{"compound": "α-cristobalite SiO₂(101) with 2.4 trimethylsilyl ether groups/nm² and 2.4 OH/nm²", "system": "one impact of a neutral 25 eV Ar atom, incident along the normal, on a line that passes 1.79 Å from H 0.4 Å above the top and 1.19 Å from H 0.1 Å below the top, slab at 0 K", "method": "r2SCAN molecular dynamics", "remark": "the total energy wasn't well conserved; one trajectory, not a mean", "greatest recoil energy of any of the slab's Si atoms [eV]": 1.36, "greatest recoil energy of any of the slab's O atoms [eV]": 5.06, "greatest recoil energy of any of the slab's H atoms [eV]": 0.61, "greatest recoil energy of any of the slab's C atoms [eV]": 0.93}